r²SCAN predicts that orthorhombic AuPd$_{2}$Ra$_{2}$ (Cmcm) has a bulk modulus of 40 GPa.
r²SCAN gives AgCuSb2Se4 (P21/m) a bulk modulus of 38 GPa.